According to HSE06 on r2SCAN geometries, a Zn atom (bonded to 4 O; to 5 O without the defect; 3.69 Å from the defect) at interstitial H (charge +1; as a hydroxyl; nearest metals Zn at 2.4 Å, In at 2.6 Å, In at 2.7 Å, Ga at 2.9 Å and In at 3.4 Å) in low-density amorphous InGaZnO4 (5.53 g/cm³) (remark: such values missed their lab check; a learned potential made the glass; includes a lasting rearrangement of the glass) has a quadrupole coupling C_Q of ⁶⁷Zn of 18.1 MHz.